First-principles data

Task: estimate the DFT (r2SCAN) result for SnO2 (P42/mnm) with Ti on 4.17% of the Sn sites (1.1×10²¹ cm⁻³) (periodic array of neutral dopants, at the undoped r2SCAN lattice, no spin-orbit coupling) (remark: not checked against measurements).
Answer: mean energy of the second-lowest Ti d level in the conduction band (above the valence band edge) 3.46 eV, bottom of the second-lowest Ti d level in the conduction band (above the valence band edge) 3.33 eV, top of the second-lowest Ti d level in the conduction band (above the valence band edge) 3.54 eV, filling of the second-lowest Ti d level in the conduction band 0.0 % and share on Ti of the second-lowest Ti d level in the conduction band 79 %